DFT results

Within r2SCAN meta-GGA, an O atom (bonded to 2 Ga and 1 Zn; 3.60 Å from the defect) at interstitial H (charge +1; as a hydroxyl; nearest metals In at 2.5 Å, Zn at 2.5 Å, Zn at 2.7 Å, Zn at 2.7 Å and In at 2.7 Å) in melt-quenched amorphous InGaZnO4 (quench rate 270 K/ps) (remark: such values missed their lab check; a learned potential made the glass; the sign means little, as η is near 1) is found to have a C_Q(¹⁷O) of 4.16 MHz and an EFG asymmetry parameter η of 0.92.